an O vacancy near the interface of HfO2 on Ge(001) (0.2 Å into the amorphous HfO2 from interface 2, the lower (001) face of Ge against HfO2, at a site bonded to 2 Ge + 1 Hf) was studied in HSE06 hybrid DFT (remark: one site in one model; shallow levels aren't counted; includes a wider rearrangement of the stack), where its stable charge across the gap of Ge equals 0.00 e.

intact Ge–Ge bond close to the GeO2/Ge(001) interface (1.1 Å into the Ge from interface 1) was studied in TASK (remark: one site in one model; shallow levels aren't counted), where its stable charge across the gap of Ge equals 0.00 e.